{"compound": "argutite (GeO₂)", "system": "Tc(Ge) defect, charge -1, spin 1, about D2h symmetry, nucleus: Ge with 6 O at 1.85 to 1.93 Å, 3.42 Å from the atom with the most spin, mean of 4 alike", "method": "HSE06", "remark": "rough, as it's sensitive to the k-mesh; the isotropic part lacks core polarization", "⁷³Ge Fermi contact hyperfine interaction [MHz]": 2.44, "anisotropic ⁷³Ge hyperfine coupling constant b (A∥ = a + 2b) [MHz]": -0.05}
{"compound": "diamond-cubic Ge", "space_group": "Fd3̄m", "system": "interstitial vanadium, at the measured lattice, charge +2, spin 3/2, about Td symmetry, nucleus: Ge with 4 Ge at 2.44 to 2.45 Å, 6.19 Å from the atom with the most spin, mean of 12 alike", "method": "HSE06", "remark": "the isotropic part lacks core polarization", "⁷³Ge Fermi contact hyperfine interaction [MHz]": -0.60, "anisotropic ⁷³Ge hyperfine coupling constant b (A∥ = a + 2b) [MHz]": -0.03}